| formula | case | functional | remark | ECN_av(La) | mean lanthanum bond length ⟨d⟩ [Å] | average Bader charge on the lanthanum atoms [e] | nearest La–H separation [Å] | average change in bond vectors far from the dopants [Å] |
|---|---|---|---|---|---|---|---|---|
| isolated slab with 6 metal-atom layers built from bulk P21/c ZrO2 in the (-111) orientation | with 2 H2O taken up on each face, doped with 1 La for Zr and 1 interstitial H per 44 Å² cell, dopants in the outermost cation layer | r2SCAN+rVV10 | not checked against measurements | 6.6 | 2.421 | 2.16 | 2.79 | 0.01 |